With r2SCAN+rVV10, we obtain for the reaction Mg-O + H2 → Mg-H + H-O of one molecule with one Mg-O bond in amorphous phase of MgSiO3 (at one 2.01 Å bond picked for a low transition state, with the attacked Mg bonded to 4 O, and the leaving O to 1 Si and 3 Mg at angles of 88°, 91° and 122° to the bond, in the product) (remark: a learned potential made the glass; other bonds change too) an attacked-Mg Bader charge of 1.68 e, an AIM charge on the departing oxygen atom of -1.52 e, a Bader charge q of the attacking H from the incoming molecule of -0.76 e and a transferred-H Bader charge of 0.64 e.